Calculated properties

Formula; Space group; Case; Functional; Result
W2Mo2SSe7; Cm; -1.5% biaxial strain in the (100) plane; PBE+D3(BJ); "longest W bond length in the first coordination shell 2.531 angstrom; εzz (z normal to the (100) plane) 0.598 %"
WMo; Cmme; at 6 GPa; DFT (PBEsol); "longest W bond length in the first coordination shell 2.720 angstrom; volume strain εV -1.876 %"
SnWO5; Pmc21; -; DFT (PBE); longest W bond length in the first coordination shell 1.887 angstrom
WMoS3Se; Cm; -3% biaxial strain in the (100) plane; PBE+D3(BJ); "longest W bond length in the first coordination shell 2.514 angstrom; εzz (z normal to the (100) plane) 1.622 %"
TaWMo; Fmm2; -0.8% biaxial strain in the (001) plane; DFT-LDA; "longest W bond length in the first coordination shell 2.771 angstrom; εzz (z normal to the (001) plane) 0.775 %"
W2SSe3; Pmn21; -1.5% biaxial strain in the (001) plane; PBE+D3(BJ); "longest W bond length in the first coordination shell 2.531 angstrom; εzz (z normal to the (001) plane) 0.583 %"
TaW5Mo2; Pm; (010) biaxial strain, ε = -2%; DFT (PBEsol); "longest W bond length in the first coordination shell 2.765 angstrom; εzz (z normal to the (010) plane) 1.843 %"
W2MoSi6; C2/m; +1.2% [001] uniaxial strain; DFT (PBE); "longest W bond length in the first coordination shell 2.637 angstrom; average strain perpendicular to the loading direction -0.224 %"
Ti2W3; Fmmm; -; DFT (r2SCAN); longest W bond length in the first coordination shell 2.757 angstrom
WMo2; Fmmm; +1% uniaxial strain along [010]; DFT (PBE); "longest W bond length in the first coordination shell 2.763 angstrom; average strain perpendicular to the loading direction -0.309 %"